First-principles data

- wurtzite AlN with Ca on 16.7% of the cation sites and Si on 16.7% of the cation sites, (0001) film at +2% biaxial strain, one quasi-random Al32Ca8Si8N48 cell: r2SCAN+rVV10 mean interatomic distance from N to its bonded neighbors 1.885 Å